DFT results

Compound	Space group	lab value	Functional	Result
NiP2PdS2	P2_1, monoclinic	-	DFT-HSE06	calculated minimum vertical gap between the valence and conduction bands 2.00 eV
wurtzite magnesium telluride	P6_3mc, hexagonal	band gap = 3.49 eV (β, wurtzite, direct), density = 3.85 g/cm³ (wurtzite)	r2SCANh	calculated minimum vertical gap between the valence and conduction bands 3.65 eV; ρ 3.75 g/cm³
F5PoRb	I4mm, tetragonal	-	DFT-r2SCAN	calculated minimum vertical gap between the valence and conduction bands 5.68 eV
aluminum fluoride oxide (AlOF)	P2_1/c, monoclinic	-	HSE06+D3	calculated minimum vertical gap between the valence and conduction bands 7.28 eV; ρ 3.29 g/cm³; E_hull (compound itself excluded from the hull) 86 meV/atom